At the DFT-r2SCAN level, a random alloy of Gd2Ti1.25Sn0.75O7 [Fd-3m] shows a mean nearest neighbour distances (Ti–O) of 1.97 Å and a mean nearest neighbour distances (Sn–O) of 2.05 Å.

At the r2SCAN with HSE06 band edges level, lithium substituting for zinc in minrecordite CaZn(CO3)2 (in the growth that favours it most) (remark: further charges may be stable) shows a formation energy with Fermi level at valence band top (charge 0) of 1.18 eV and a formation energy with Fermi level at valence band top (charge -1) of 2.63 eV.